* Ge2Si7C in No. 160, (11-20) facet, 3.7-Å-thick slab: hybrid DFT (HSE06) (remark: doubtful) calculated band-gap energy 0.50 eV
* NbW3Mo2C3 in P3m1, V substituting for Nb, 1 in 4: MACE-MPA-0 (machine-learned potential) ΔE_sub -0.05 eV
* Ru3CoNiAl5 in P4mm, (110) surface, 8.3 Å film: DFT-LDA mean density of states in a window of roughly ±0.2 eV centred on E_F 0.825 states/eV per atom
* D022 VPd3 in No. 139, (100) facet, 7.6-Å-thick slab: v2-sregTM (remark: not the ground state) magnetization M 0.33 μB per atom
* Ga2Al5P4As3 in R3m, neutral Al vacancy (site 1 of 5), 42-atom cell, from the pure elements: PBEsol+D3(BJ) (remark: doubtful: it includes the strain energy of another functional's geometry) formation energy E_f 5.33 eV
* RuMn3S6 in No. 148: PBEsol+DMFT (remark: not the ground state) largest persistent d-electron local moment in the paramagnet 3.824 μB, maximum equal-time d-shell moment 3.970 μB
* W5MoAl2 in P-4m2: BEEF-vdW mean density of states in a window of roughly ±0.4 eV centred on E_F 0.416 states/eV per atom
* Zr4IrPt in P4/mcc, (101) surface, 8.4 Å film: DFT (r2SCAN) mean density of states in a window of roughly ±0.2 eV centred on E_F 1.022 states/eV per atom
* ZnB2C8N8, neutral C vacancy (V_{C}) (site 1 of 2) in a sheet, 19-atom supercell: hybrid DFT (HSE06) (remark: doubtful) VBM depth below vacuum 10.31 eV
* La2IrPd in No. 225: PET-OMAD-S (machine-learned potential) heat of formation -0.77 eV atom⁻¹
* Sr2LaInTe4 in No. 10, neutral Te vacancy (V_{Te}) (next to 1 In, 2 La and 3 Sr), 32-atom supercell, referenced to the pure elements: r2SCAN+rVV10 formation energy E_f 4.37 eV
* Ba2AuO2I in No. 166, (11-20) facet, 4.3-Å-thick slab: BEEF-vdW surface energy σ 0.39 J/m²
* PrTeCl in P4/nmm, (100) surface, 6.6 Å film: PET-OMat-S (machine-learned potential) surface energy σ 0.33 J/m²
* Mo2N3 in No. 8, (010) facet, 4.3-Å-thick slab: vdW-DF2 electron work function 4.41 eV
* BaSrCu2O3 in No. 2: MACE-MPA-0+D3(BJ) (machine-learned potential) average volume per atom 19.7 Å3/atom
* MgIn2GeN4 in No. 121, substitutional Zn on the Mg site (Zn_{Mg}), substitution level 1/4: hybrid DFT (HSE06) calculated widest band gap in the vicinity of the Fermi level 1.889 eV, calculated occupied-unoccupied gap 1.889 eV